DFT results

## aqueous cleavage of the Si-Si bond of SiF3-SiH2CH3 (a cluster model of carbon-doped silicon) by water, microsolvated by 3 additional waters, in pure water, associative channel
LC-ωPBE-D3(BJ)/SMD//B3LYP-D4 results
remark: this method missed its lab check; a lower path may exist
overall free-energy barrier ΔG‡ (25 °C, largest climb from the reactants or any earlier minimum): 132.6 kJ mol⁻¹
log10 of the per-bond transition state theory rate in s⁻¹ at 25 °C in pure H2O: -10.4

## aqueous-phase H₂O₂ oxidation of the Si(OH)₃-Si(SiH₃)₃ cluster model of Si at its Si-Si bond, 3 additional explicit water molecules, 1 M etchant, stepwise oxidation
ωB97M-V/SMD//B3LYP-D4 results
remark: this method missed its lab check
overall free-energy barrier ΔG‡ (25 °C, largest climb from the reactants or any earlier minimum): 93.2 kJ mol⁻¹
lg(k/s⁻¹) per bond from Eyring theory at 25 °C and c(etchant) = 1 mol/L: -3.5
log k2 (Eyring, per bond, k2 in M⁻¹ s⁻¹, 25 °C, infinite dilution): -3.5